Calculated properties

Ge5Si3 (P3m1), +2.4% axial strain in the [1-100] direction
functional: Tersoff (force field)
minimum optical phonon frequency ω_min at the Γ point (imaginary modes negative): 71.86 cm⁻¹

Ge6Ta2W (C222)
functional: PET-MAD-S 1.6 (machine-learned potential)
minimum optical phonon frequency ω_min at the Γ point (imaginary modes negative): 105.2 cm⁻¹

BiBr6CuK2 (Fm-3m), pressurized to 2 GPa
functional: PBE
minimum optical phonon frequency ω_min at the Γ point (imaginary modes negative): -46.10 cm⁻¹

AsSSbTe2, nanosheet
functional: LDA
minimum optical phonon frequency ω_min at the Γ point (imaginary modes negative): 56.61 cm⁻¹